Si<sub>3</sub>Ge (P-4m2) doped with bismuth to 7.5×10²⁰ cm⁻³ (6.25% of the germanium sites), ordered-alloy model without spin-orbit coupling, periodic arrangement of neutral dopant atoms, undoped bulk r2SCAN cell dimensions; LAK on r2SCAN geometries (remark: not checked against measurements); dopant scattering strength for electrons 0.21 eV from the band edge at scattering vector 0.57 Å⁻¹, as rms matrix element times cell volume: 57 eV Å³
InGaZnO4 (R3m) with Si on 11.1% of the In sites (1.4×10²¹ cm⁻³), crystal with Ga and Zn in separate layers, periodic array of neutral dopants, at the undoped r2SCAN lattice, no spin-orbit coupling; LAK on r2SCAN geometries (remark: not checked against measurements); dopant scattering strength for electrons 1.51 eV from the band edge at scattering vector 0.73 Å⁻¹, as rms matrix element times cell volume: 45 eV Å³
3C-SiC (F-43m) with As on 3.7% of the Si sites (1.8×10²¹ cm⁻³), periodic array of neutral dopants, at the undoped r2SCAN lattice, no spin-orbit coupling; r²SCAN (remark: not checked against measurements); dopant scattering strength for electrons 0.89 eV from the band edge at scattering vector 0.96 Å⁻¹, as rms matrix element times cell volume: 15 eV Å³
SiGe:N (F-43m, N_N = 2.2×10²⁰ cm⁻³, 0.926% of Si sites), ordered-alloy model without spin-orbit coupling, periodic arrangement of neutral dopant atoms, undoped bulk r2SCAN cell dimensions; TASK on r2SCAN geometries (remark: not checked against measurements); dopant scattering strength for electrons 0.00 eV from the band edge at scattering vector 0.38 Å⁻¹, as rms matrix element times cell volume: 110 eV Å³
GaAs (space group F-43m) doped with N to 1.4×10²¹ cm⁻³ (6.25% substitution of As), neutral dopants in a periodic supercell, undoped r2SCAN lattice parameters, without SOC; LAK on r2SCAN geometries (remark: not checked against measurements); dopant scattering strength for electrons 0.41 eV from the band edge at scattering vector 1.11 Å⁻¹, as rms matrix element times cell volume: 120 eV Å³
ZnO (P63mc) with In on 2.78% of the Zn sites (1.2×10²¹ cm⁻³), periodic array of neutral dopants, at the undoped r2SCAN lattice, no spin-orbit coupling; r²SCAN (remark: not checked against measurements); dopant scattering strength for electrons 1.05 eV from the band edge at scattering vector 0.60 Å⁻¹, as rms matrix element times cell volume: 99 eV Å³
4H-SiC (P63mc) with Sn on 0.781% of the Si sites (3.8×10²⁰ cm⁻³), periodic array of neutral dopants, site beside 4 C (hexagonal), at the undoped r2SCAN lattice, site symmetry 3m, no spin-orbit coupling; r²SCAN (remark: not checked against measurements; another form is close in energy, and other methods may prefer it); dopant scattering strength for electrons 0.00 eV from the band edge at scattering vector 1.18 Å⁻¹, as rms matrix element times cell volume: 8 eV Å³
Si<sub>3</sub>Ge (P-4m2) doped with bismuth to 7.5×10²⁰ cm⁻³ (2.08% of the silicon sites), ordered alloy, periodic array of neutral dopants, site beside 2 Si and 2 Ge, at the undoped r2SCAN lattice, site symmetry mm2, no spin-orbit coupling; HSE06 on r2SCAN geometries (remark: not checked against measurements; another form is close in energy, and other methods may prefer it); dopant scattering strength for electrons 0.21 eV from the band edge at scattering vector 0.57 Å⁻¹, as rms matrix element times cell volume: 49 eV Å³